First-principles data

Formula; Space group; Method; Remark; Net magnetic moment [μB/atom]
Zr₂Re₇N₁₄ (zirconium rhenium nitride); Amm2; DFT (r2SCAN); -; 0.0
Ba₂NiPtO₆ (barium nickel platinum oxide); P2₁/m; r²SCAN+U; -; 0.0
Li3Ni2Zn8; I-43m; DFT (r2SCAN); -; 0.0
TiMoSe (titanium molybdenum selenide); P4/nmm; rev-vdW-DF2; -; 0.0
intermetallic Ta₃Ru₈Al₅; P4/mmm; DFT (r2SCAN); -; 0.0
Ga7 Ir8 Ru8 Si1 Ti8; F4̄3m; DFT (r2SCAN); -; 0.0
BaZn₃S₄ (barium zinc sulfide); P2; DFT (r2SCAN); -; 0.0
Al1 Ca2 Li1 Mg2 N4; P1̄; DFT (r2SCAN); -; 0.0
AlIrV₂O₈ (aluminum iridium vanadium oxide); C2/m; r²SCAN+U; -; 0.0
RaGeSi5N8; Pmn21; hybrid DFT (HSE06); -; 0.0
Be8 Mg8 P32 Pb1 Sn15; P4̄; r²SCANh; -; 0.0
Ga1 Li1 Se3 Si1 Te1; P1; r²SCAN+rVV10; -; 0.0
K₂Na₄Ca₁₈O₂₁ (potassium sodium calcium oxide); P3̄m1; r²SCAN+rVV10; -; 0.0
niobium arsenide; P6̄m2; DFT (r2SCAN); -; 0.0
Ca₂Y₃Ge₃ (calcium yttrium germanide); P6₃/mcm; DFT-PBEsol; the magnetic order is undecided; 0.1
Ni8Si; I4/mmm; DFT (r2SCAN); -; 0.4
molybdenum trioxide; Pmc2₁; DFT (r2SCAN); -; 0.0
Al1 Ge3 La1 O9; R3̄; DFT (r2SCAN); -; 0.0
intermetallic ThIr₄Pt₈; I4/mmm; DFT (r2SCAN); -; 0.0
V₃Ni₂Si (vanadium nickel silicide); Fd3̄m; DFT-PBEsol; -; 0.0
Ni9Zn2Ga7; P-31m; DFT (r2SCAN); -; 0.0
V₁₄Cd₃C₇ (vanadium cadmium carbide); P3̄m1; DFT (r2SCAN); -; 0.0
Bi1 Cu1 O12 Sr3 Ti3; Cc; DFT (r2SCAN); -; 0.0
Ag₃₉Te₄ (silver telluride); P4̄2m; r²SCAN+rVV10; -; 0.0